Computed values

Within RPBE//r2SCAN+rVV10, an inhibitor layer of butylsilane (bound by SiH3(nBu) → SiC4H11* + ½ H2) on bare copper(111) (cell footprint 1.48 nm²) (remark: r2SCAN+rVV10 missed its lab check on layers' densities and losses) is found to have a reaction energy per added molecule (from 0 to 0.7 per nm²) of 0.37 eV, a reaction energy per added molecule (from 0.7 to 1.3 per nm²) of 0.43 eV, a reaction energy per added molecule (from 1.3 to 2 per nm²) of 0.38 eV, a reaction energy per added molecule (from 2 to 2.7 per nm²) of 0.73 eV, a reaction energy per added molecule (from 2.7 to 3.4 per nm²) of -0.02 eV and a reaction energy per added molecule (from 3.4 to 4 per nm²) of 1.09 eV.